Calculations on the reaction cyclo[C(CH3)(SiI2)CHCHCHCH]* → cyclo[C(CH3)(SiI)CHCHCHCH]* + I* on Sc/Si-terminated ScSi(010) (axes c < a < b) with harmonic transition-state theory on optB88-vdW//rev-vdW-DF2 (remark: the same calculation in rev-vdW-DF2 missed its lab check on barriers; further bonds break past the saddle) yield a common logarithm of the rate constant of the back reaction in s⁻¹ per site, at 300 °C and unit coverages of 6.1. Calculations on the surface reaction CO₂* → CO* + O* over Al-terminated RuAl(100) with a preadsorbed CO density of 11.2 per nm² (lateral cell area: 1.07 nm²) with harmonic transition-state theory on r2SCAN+rVV10//rev-vdW-DF2 (remark: the same calculation in rev-vdW-DF2 missed its lab check on clean surfaces' barriers; the layer rearranges into a higher form than its reference, and a lower one may exist) yield a common logarithm of the rate constant of the back reaction in s⁻¹ per site, at 300 °C and unit coverages of 10.0 and a log10 of the reactive sticking coefficient at 300 °C, neglecting site blocking by the layer of -7.6. With harmonic transition-state theory on r2SCAN+rVV10//rev-vdW-DF2, we obtain for CH₃CHCHC* → CH₂CHCHC* + H* on θ-CuAl₂(101) (Al/Cu-terminated) (remark: the same calculation in rev-vdW-DF2 missed its lab check on barriers; the surface itself rearranges) a common logarithm of the rate constant of the back reaction in s⁻¹ per site, at 300 °C and unit coverages of 4.3. With harmonic transition-state theory on r2SCAN+rVV10//rev-vdW-DF2, we obtain for the reaction HCHO* → CH2* + O* on Si/Ti-terminated Ti5Si3(0001) (remark: the same calculation in rev-vdW-DF2 missed its lab check on barriers; run without spin, with rev-vdW-DF2's change with spin added; the program warned about an electronic state; an adsorbed atom has sunk below the surface) a common logarithm of the rate constant of the back reaction in s⁻¹ per site, at 300 °C and unit coverages of -17.9.